DFT results

- antipolar orthorhombic (Pbca) ZrO2 with Zn on 3.12% of the cation sites and compensating vacancies on 1.56% of the O sites, clamped to the polar phase's (111) plane at 0% biaxial strain, in its own lowest orientation, one quasi-random Zr31ZnO63 cell: r2SCAN+rVV10 (remark: not checked against measurements) energy referenced to the polar Pca21 film -7.8 meV per formula unit
- In-Zn-O in the amorphous phase (In:Zn at. ratio 1:2), O atom (bonded to 2 In and 2 Zn; 2.63 Å from the defect) at an O vacancy (charge +2; the missing O was bonded to 4 Zn; nearest metals Zn at 2.0 Å, Zn at 2.1 Å, Zn at 2.3 Å, Zn at 2.5 Å and Zn at 3.5 Å): HSE06 on r2SCAN geometries (remark: such values missed their lab check; a learned potential made the glass; includes a lasting rearrangement of the glass) ¹⁷O C_Q -1.95 MHz